First-principles data

TbPr<sub>2</sub>Rb<sub>3</sub>S<sub>6</sub> (C2/m) was studied in r²SCAN+rVV10, where its energy of formation equals -2.13 eV per atom.

Ga<sub>2</sub>CoBa (Cmcm) was studied in r2SCAN, where its resistivity times mean free path along worst axis equals 50.1 ×10⁻¹⁶ Ω m².

Within r2SCAN, Cu<sub>7</sub>O<sub>20</sub>Te<sub>2</sub>S<sub>2</sub> (P-1) is found to have an electrons per atom (filled shells, S 3p) of 1.2, a band centre from the Fermi level (filled shells, S 3p) of -7.10 eV, an electrons per atom (filled shells, O 2p) of 4.9 and a band centre from the Fermi level (filled shells, O 2p) of -3.72 eV.

PtI<sub>3</sub>Br (Cc) was studied in r²SCAN+rVV10, where its field gradient Vzz (Br) equals 63.1 ×10²¹ V/m², its field gradient's asymmetry (Br) equals 0.06, its quadrupole coupling size (Br) equals 471 MHz and its highest NQR line (Br) equals 236 MHz.